Simulation summary

r2SCAN+rVV10 gives an adsorbed Ru monomer on Cu(100) stretched biaxially by 3% (remark: this method missed its lab check on metal adatoms; one such structure, met by chance) an adsorption energy referenced to the free atom, for the incorporated or reconstructed state of -4.603 eV.

RPBE gives a single Mo adatom at a close-packed step of fcc Co(100) (remark: the same calculation in r2SCAN+rVV10 missed its lab check on metal adatoms; one such structure, met by chance) an adsorption energy referenced to the free atom, for the incorporated or reconstructed state of -4.310 eV.

r2SCAN+rVV10 predicts that a single W adatom on Ru(0001) with a quarter monolayer of Cl (remark: this method missed its lab check on metal adatoms; the slab's magnetism may be an artefact; the added element's arrangement is assumed; one such structure, met by chance) has an adsorption energy referenced to the free atom, for the incorporated or reconstructed state of -7.182 eV.